Computed values

orthorhombic AgCu5Sn2 (Pmm2), under biaxial strain of -0.8% in the (001) plane by DFT-r2SCAN → calculated band gap 0.00 eV
trigonal MnFePtNi (P3m1) by revPBE (remark: doubtful) → density of states within about 0.2 eV of the Fermi energy 0.934 states/eV per atom, average electron speed at the Fermi level 3.233 10⁵ m/s, spin polarisation near the Fermi level 8.39 %, maximum local spin moment 1.802 Bohr magnetons
orthorhombic NbMnC (Pnc2), uniaxially strained by +1.2% along [001] by DFT-r2SCAN → net magnetic moment μ 0.69 Bohr magnetons per atom
SnGeO4 (Pmn21), -0.8% biaxial strain in the (001) plane by DFT-PBE → elastic strain energy 1.454 meV/atom, average of the two in-plane principal stresses (tension taken as positive) -2.409 GPa
tetragonal C3Si (P-4m2) by DFT-r2SCAN → V/N 8.0 Å^3/atom
HfTiSi2 (Pmc21), +0.75% biaxial strain in the (001) plane by DFT-PBE → unit cell dimension a 3.747 angstrom, cell parameter along the b axis 5.181 angstrom, c 6.706 angstrom, crystal density 7.208 g/cm³, ⟨dNN⟩ 2.549 angstrom, shortest bond length from Ti to its first coordination sphere 2.656 angstrom
HfZrO4 (P-421m) by PBE0 → calculated band gap 6.11 eV
tetragonal Fe3Pt2Ni3 (P4mm) by EAM (force field) → V/N 11.6 Å^3/atom
cubic MnPtAlSn (F-43m), in the unit cell of MnNiAlSn by DFT-PBEsol → density of states within about 0.2 eV of the Fermi energy 0.673 states/eV per atom, average electron speed at the Fermi level 2.713 10⁵ m/s, spin polarisation near the Fermi level -67.52 %, maximum local spin moment 3.282 Bohr magnetons
orthorhombic SnPtS4 (Imma), applied [100]–[010] shear of +1.5% by DFT-PBEsol → hole effective mass (harmonic mean over directions) 0.645 m_e, elastic strain energy 0.311 meV/atom, σ_shear 0.306 GPa
AgBeSb (P63mc) by DFT-PBEsol → formation energy from the elements 0.17 eV atom⁻¹
monoclinic In6GaAlAs8 (Pm) by PET-OMAD-S (machine-learned potential) → shear modulus (VRH average) 25.93 GPa, Hill-averaged Young's modulus 67.15 GPa